| compound | space group | theory | result |
|---|---|---|---|
| Fe4Li21O16 | C2 | r²SCAN+U | heat of formation -2.0 eV atom⁻¹ |
| PdCsCl3 | Ibam | r²SCAN+rVV10 | elastic constant C11 59.0 GPa; elastic constant C12 20.4 GPa; elastic constant C13 9.0 GPa; elastic constant C22 36.1 GPa; elastic constant C23 9.3 GPa; elastic constant C33 14.6 GPa |